Simulation summary

formula, space group, case, method, remark, result
Li6WO6, R-3, -, PBEsol, -, density 4.39 g/cm³
CsInO2, I-42d, -, r2SCAN, -, formation energy -1.68 eV per atom
GaZr4N3, P6_3/mmc, H at an interstitial site (H_i), r2SCAN, -, binding energy of one added H atom -0.12 eV; volume that one added H atom takes up 1.2 Å³; change of the cell's net moment with one H atom added 0.00 μB
Hf16Zr8Ge7RuO64, P-42m, -, r2SCAN, -, net magnetic moment 0.00 μB per atom
InPaO3, R3m, -, r2SCAN+rVV10, -, net magnetic moment 0.00 μB per atom
ZrTaO4, P21/c, -, r2SCAN, -, volume 12.3 Å³ per atom
ZrZn3, Pm-3m, (111) surface, r2SCAN, -, work function 3.53 eV
Ca7Cd4Sb4Te5, R-3m, -, a fit to the RPA's screening (on r2SCAN's bands), -, inverse range of the screening 1.17 Å⁻¹
Zr19Te20, Pm, (010)-oriented surface, r2SCAN, -, surface energy 1.00 J/m²
Ba2ZnH6, P-3m1, -, r2SCAN+rVV10, -, net magnetic moment 0.00 μB per atom
BaCu4O4, P4/nbm, -, r2SCAN, the magnetic order is undecided, largest atomic moment 0.37 μB; magnetisation 0.18 T; size of the spin polarisation at Fermi level 95 %; lead of parallel spins over the best other order 0.0 meV per magnetic atom
CsScF4, P-62m, -, r2SCAN, -, bulk modulus 30 GPa
AgSc(CO3)2, R-3, -, r2SCAN+rVV10, -, net magnetic moment 0.00 μB per atom
Sc2HfO5, Cmcm, -, HSE06, -, computed least direct gap 6.69 eV
trigonal K2GeF6, -, -, r2SCAN, -, computed least direct gap 7.29 eV
AlZrTe, P4/nmm, -, r2SCAN, -, density 6.06 g/cm³; energy above competing phases 153 meV/atom; cohesive energy 4.53 eV/atom; states at Fermi level 0.44 per eV per atom
Ca2PtO4, Pbam, -, r2SCAN, -, density 6.42 g/cm³; cohesive energy 5.24 eV/atom
Sc3Zr6C8, P3m1, -, r2SCAN, -, formation energy -0.87 eV per atom
LiZn2BS4, I-4, -, HSE06, -, formation energy -0.89 eV per atom
LuScPd, P-62m, -, r2SCAN, -, bulk modulus 84 GPa
RhSiTe, P2_1/c, -, r2SCAN+rVV10, -, volume 19.1 Å³ per atom
Sr2MgHgP2F2, P-4m2, -, G0W0 with spin-orbit coupling, -, computed band gap 2.14 eV
Cu3GeNb3O11, R-3c, -, r2SCAN+U, -, shear modulus 42 GPa; Young's modulus 117 GPa
Mn3AlB4, Pmmm, -, r2SCAN, -, bulk modulus 152 GPa